Computed values

According to DFT (r2SCAN), monoclinic Zr2Ti3Ge4 [P21/c, No. 14] (+1.6% isotropic strain within the (001) plane) has a longest distance from Ge to its first shell of neighbours of 3.010 Å and a strain normal to the (001) plane of -0.801 %.
According to DFT (r2SCAN), monoclinic Ge6Se5Te [C2/m, No. 12] (-1% isotropic strain within the (010) plane) has a longest distance from Ge to its first shell of neighbours of 3.177 Å.
At the DFT (r2SCAN) level, monoclinic La3Ru2Ge3 [C2/m, No. 12] (-1% isotropic strain within the (010) plane) shows a longest distance from Ge to its first shell of neighbours of 3.698 Å and a strain normal to the (010) plane of 0.412 %.
At the DFT (r2SCAN) level, C54 TiGe2 (+1% isotropic strain within the (010) plane) shows a longest distance from Ge to its first shell of neighbours of 2.933 Å and a strain normal to the (010) plane of -0.270 %.
According to DFT (r2SCAN), Sn3Pb3C4Ge2 [Pmm2] has a longest distance from Ge to its first shell of neighbours of 2.703 Å.
At the hybrid DFT (HSE06) level, Ge6SSe3Te2 [P3m1] (+1% biaxial strain in the (0001) plane) (remark: doubtful: the result may have an error that comes from the set-up or the analysis) shows a longest distance from Ge to its first shell of neighbours of 3.118 Å.
At the DFT (r2SCAN) level, orthorhombic Ba3Ge4 [Immm, No. 71] (under 1.5 GPa) shows a longest distance from Ge to its first shell of neighbours of 2.557 Å and a change in volume of -3.598 %.
At the DFT (r2SCAN) level, orthorhombic ZrCo5NiGe6 [Cmm2, No. 35] (+1% isotropic strain within the (010) plane) shows a longest distance from Ge to its first shell of neighbours of 2.666 Å and a strain normal to the (010) plane of -0.770 %.
At the DFT (r2SCAN) level, orthorhombic Mn5CuGe2 [Amm2, No. 38] (-3% strain applied along the [010] axis) shows a longest distance from Ge to its first shell of neighbours of 2.741 Å and a mean transverse strain of 0.590 %.
At the DFT (r2SCAN) level, triclinic Sn4SiCGe4 [P1, No. 1] shows a longest distance from Ge to its first shell of neighbours of 2.665 Å.
At the DFT (r2SCAN) level, Cs3AuGe4 [Pmmn] (+1.2% biaxial strain in the (001) plane) shows a longest distance from Ge to its first shell of neighbours of 2.738 Å and a strain normal to the (001) plane of -0.297 %.
According to DFT (r2SCAN), orthorhombic SnGe3Te4 [Pmmm, No. 47] (under 1 GPa) has a longest distance from Ge to its first shell of neighbours of 3.037 Å and a change in volume of -1.841 %.
According to DFT (r2SCAN), post-perovskite MgGeO3 [Cmcm, No. 63] (-0.5% isotropic strain within the (001) plane) has a longest distance from Ge to its first shell of neighbours of 1.905 Å and a strain normal to the (001) plane of 0.215 %.
According to DFT (r2SCAN), orthorhombic La4Ir3Ge [Pmm2, No. 25] (under 1.5 GPa) has a longest distance from Ge to its first shell of neighbours of 2.592 Å and a change in volume of -1.659 %.
At the DFT (r2SCAN) level, monoclinic Ge5Si3C6 [Cm, No. 8] (+2% isotropic strain within the (001) plane) shows a longest distance from Ge to its first shell of neighbours of 2.087 Å and a strain normal to the (001) plane of -1.372 %.
At the DFT (r2SCAN) level, Ge5Si4C [Imm2] (-3% biaxial strain in the (001) plane) shows a longest distance from Ge to its first shell of neighbours of 2.379 Å and a strain normal to the (001) plane of 2.161 %.